DFT results

Crystal & Case & Functional & Remark & ¹⁷O NMR quadrupolar coupling parameter C_Q [MHz] \\
\hline
InGaZnO4 with an amorphous structure & O atom (bonded to 3 Ga; 2.63 Å from the defect) at an O vacancy holding one H (charge +1; as H on metal; the missing O was bonded to 1 Ga and 2 Zn; nearest metals Ga at 1.7 Å, Zn at 2.2 Å, Zn at 2.3 Å, Ga at 3.2 Å and Ga at 3.4 Å) & HSE06 on r²SCAN geometries & such values missed their lab check; a learned potential made the glass & 4.01 \\